Computed values

We ran DFT (r2SCAN) on CrCu2 (space group I4/mmm) and found that its net magnetic moment μ is 0.0 μ_B/atom. We ran DFT (PBEsol) on CoAu₂Al₂ (space group I4/mmm, No. 139) (keeping the CoCu₂Al₂ lattice) and found that its net magnetic moment μ is 0.3 μ_B/atom. We ran DFT (r2SCAN) on MnRh₂Ga (space group I4/mmm, No. 139) and found that its net magnetic moment μ is 1.1 μ_B/atom. We ran r²SCAN+rVV10 on H₂Mn₂O₃ (space group P3̄m1, No. 164) (keeping the H₂Zn₂O₃ lattice) and found that its net magnetic moment μ is 1.4 μ_B/atom.